First-principles data

Crystal & Symmetry & Theory & Result \\
\hline
BiEuBa₂Na₃Sb₂ & Amm2, No. 38 & r²SCAN+rVV10 & per-atom electron population of the occupied Ba(5p) states 6.0; mean energy of the filled barium 5p states measured from the valence band edge -14.34 eV; per-atom electron population of the occupied Eu(5d) states 1.4; per-atom electron population of the occupied Eu(4f) states 7.0; mean energy of the filled europium 4f states measured from the valence band edge -0.13 eV; per-atom electron population of the occupied Bi(6s) states 1.8 \\
Rh5In4Sn & P4/mmm & r²SCAN & per-atom electron population of the occupied Rh(4d) states 8.5; centroid of the occupied Rh 4d PDOS (EF = 0) -2.56 eV; per-atom electron population of the occupied In(5s) states 1.0; centroid of the occupied In 5s PDOS (EF = 0) -6.97 eV; per-atom electron population of the occupied In(5p) states 2.0; centroid of the occupied In 5p PDOS (EF = 0) -4.21 eV \\
Al₃Ti₁₀Sb₃ & P6̄2m, No. 189 & r²SCAN & per-atom electron population of the occupied Ti(3d) states 3.0; centroid of the occupied Ti 3d PDOS (EF = 0) -1.39 eV; per-atom electron population of the occupied Al(3p) states 2.6; centroid of the occupied Al 3p PDOS (EF = 0) -2.25 eV; per-atom electron population of the occupied Sb(5s) states 1.5; centroid of the occupied Sb 5s PDOS (EF = 0) -10.59 eV \\
Ni₄As₃SeS₄ & R3, No. 146 & r²SCAN & per-atom electron population of the occupied Se(4p) states 4.2; centroid of the occupied Se 4p PDOS (EF = 0) -4.84 eV; per-atom electron population of the occupied S(3p) states 4.5; centroid of the occupied S 3p PDOS (EF = 0) -4.66 eV \\
Rh2Si & Fm-3m & r²SCAN & per-atom electron population of the occupied Rh(4d) states 8.4; centroid of the occupied Rh 4d PDOS (EF = 0) -2.56 eV; per-atom electron population of the occupied Si(3p) states 2.6; centroid of the occupied Si 3p PDOS (EF = 0) -4.21 eV \\
Cs₄PdP₂O₈ & P1̄, No. 2 & r²SCAN & per-atom electron population of the occupied O(2p) states 5.1; mean energy of the filled oxygen 2p states measured from the valence band edge -3.06 eV \\
CrKRb₂Br₆ & P2₁/c, No. 14 & r²SCAN+U+rVV10 & per-atom electron population of the occupied Rb(4p) states 6.0; mean energy of the filled rubidium 4p states measured from the valence band edge -9.02 eV; per-atom electron population of the occupied K(3p) states 6.0; mean energy of the filled potassium 3p states measured from the valence band edge -11.91 eV; per-atom electron population of the occupied Cr(3d) states 4.5; mean energy of the filled chromium 3d states measured from the valence band edge -1.91 eV \\
Ni₂K₂TeO₆ & C2/m, No. 12 & r²SCAN+U & per-atom electron population of the occupied Te(5p) states 1.2; mean energy of the filled tellurium 5p states measured from the valence band edge -5.45 eV; per-atom electron population of the occupied O(2p) states 5.1; mean energy of the filled oxygen 2p states measured from the valence band edge -2.65 eV \\
Sn₃AuPd₁₂ & P4/mmm, No. 123 & r²SCAN & per-atom electron population of the occupied Pd(4d) states 9.4; centroid of the occupied Pd 4d PDOS (EF = 0) -2.59 eV; per-atom electron population of the occupied Au(5d) states 9.7; centroid of the occupied Au 5d PDOS (EF = 0) -4.06 eV; per-atom electron population of the occupied Sn(5s) states 1.4; centroid of the occupied Sn 5s PDOS (EF = 0) -7.77 eV \\
La₄Ge₃ & I4̄3d, No. 220 & r²SCAN & per-atom electron population of the occupied La(5d) states 2.0; centroid of the occupied La 5d PDOS (EF = 0) -1.88 eV; per-atom electron population of the occupied La(4f) states 0.1; centroid of the occupied La 4f PDOS (EF = 0) -1.15 eV; per-atom electron population of the occupied Ge(4s) states 1.4; centroid of the occupied Ge 4s PDOS (EF = 0) -7.63 eV \\
GaAgMg₆Ba₂ & R3̄m, No. 166 & r²SCAN & per-atom electron population of the occupied Ba(5p) states 6.0; centroid of the occupied Ba 5p PDOS (EF = 0) -14.40 eV; per-atom electron population of the occupied Ag(4d) states 9.9; centroid of the occupied Ag 4d PDOS (EF = 0) -5.59 eV; per-atom electron population of the occupied Ga(4s) states 1.7; centroid of the occupied Ga 4s PDOS (EF = 0) -6.23 eV \\
C₁₄H₂₄Cl₁₂MnN₈Nb₆ & Fm3̄m, No. 225 & r²SCAN+rVV10 & per-atom electron population of the occupied N(2p) states 3.3; mean energy of the filled nitrogen 2p states measured from the valence band edge -5.02 eV; per-atom electron population of the occupied H(1s) states 0.6; mean energy of the filled hydrogen 1s states measured from the valence band edge -6.81 eV; per-atom electron population of the occupied Cl(3p) states 5.3; mean energy of the filled chlorine 3p states measured from the valence band edge -5.10 eV \\